Calculated properties

[r2SCAN] tetragonal Al1 Mg1 Pt6 (space group P4/mmm, #123): cell parameter a = 3.911 Å, unit cell dimension c = 7.807 Å